DFT results

An In atom (bonded to 6 O at 2.09 to 2.33 Å) in a-In–Ga–Zn–O with cation ratio In:Ga:Zn = 2:2:1 (defect-free, quenched sample 3) was studied in LAK on r2SCAN geometries (remark: such values missed their lab check, which had only other elements; a learned potential made the glass), where its ¹¹⁵In NQCC (C_Q) equals -148 MHz.

An In atom (bonded to 5 O; 2.93 Å from the defect) at interstitial H (charge -1; as a hydroxyl; nearest metals Zn at 2.3 Å, Zn at 2.5 Å, In at 2.7 Å, In at 2.9 Å and In at 2.9 Å) in amorphous In-Zn oxide (In:Zn = 2:1) was studied in DFT (r2SCAN) (remark: such values missed their lab check, which had only other elements; a learned potential made the glass; it may ionize in a larger cell; metals trap two of the electrons, and in HSE06 such forms are almost never as stable as charge +1; includes a lasting rearrangement of the glass), where its ¹¹⁵In NQCC (C_Q) equals 191 MHz and its asymmetry parameter η of the electric field gradient tensor equals 0.57.

An In atom (bonded to 6 O at 2.03 to 2.64 Å) in a-In–Ga–Zn–O with cation ratio In:Ga:Zn = 10:1:1 (defect-free, quenched sample 3) was studied in DFT (r2SCAN) (remark: such values missed their lab check, which had only other elements; a learned potential made the glass), where its ¹¹⁵In NQCC (C_Q) equals -273 MHz and its asymmetry parameter η of the electric field gradient tensor equals 0.72.

Within LAK on r2SCAN geometries, an In atom (bonded to 5 O; 2.51 Å from the defect) at interstitial H (charge -1; as H on metal; nearest metals In at 1.8 Å, Zn at 1.9 Å, In at 2.5 Å, In at 2.8 Å and Zn at 2.8 Å) in amorphous In-Zn oxide (In:Zn = 1:1) (remark: such values missed their lab check, which had only other elements; a learned potential made the glass; usually not the lowest form at this charge) is found to have a ¹¹⁵In NQCC (C_Q) of 117 MHz.

An In atom (bonded to 5 O; to 4 O without the defect; 3.71 Å from the defect) at an O vacancy holding one H (charge +1; as H on metal; the missing O was bonded to 3 In; nearest metals In at 2.0 Å, In at 2.3 Å, In at 2.5 Å, Zn at 3.6 Å and In at 3.7 Å) in a-In–Ga–Zn–O with cation ratio In:Ga:Zn = 3:1:2 was studied in HSE06 on r2SCAN geometries (remark: such values missed their lab check, which had only other elements; a learned potential made the glass; the sign means little, as η is near 1), where its ¹¹⁵In NQCC (C_Q) equals 117 MHz.

Within DFT (r2SCAN), an In atom (bonded to 5 O at 2.07 to 2.17 Å) in amorphous InGaZnO4 generated with a cooling rate of 3 K/ps (defect-free, quenched sample 7) (remark: such values missed their lab check, which had only other elements; a learned potential made the glass) is found to have a ¹¹⁵In NQCC (C_Q) of -136 MHz and an asymmetry parameter η of the electric field gradient tensor of 0.51.

Within HSE06 on r2SCAN geometries, an In atom (bonded to 5 O at 2.09 to 2.26 Å) in amorphous In2O3 (defect-free, quenched sample 4) (remark: such values missed their lab check, which had only other elements; a learned potential made the glass) is found to have a ¹¹⁵In NQCC (C_Q) of 159 MHz.

Within LAK on r2SCAN geometries, an In atom (bonded to 5 O and 1 H; to 5 O without the defect; 1.83 Å from the defect) at interstitial H (charge -1; as H on metal; nearest metals Zn at 1.8 Å, In at 1.8 Å, Ga at 2.6 Å, Zn at 2.9 Å and Zn at 3.0 Å) in a-In–Ga–Zn–O with cation ratio In:Ga:Zn = 1:3:2 (remark: such values missed their lab check, which had only other elements; a learned potential made the glass; usually not the lowest form at this charge) is found to have a ¹¹⁵In NQCC (C_Q) of 272 MHz.